LDA predicts that ScTaO4 [I-4m2] (remark: without LO-TO splitting) has a highest phonon wavenumber at q = 0 (without LO–TO splitting) of 688 cm^-1.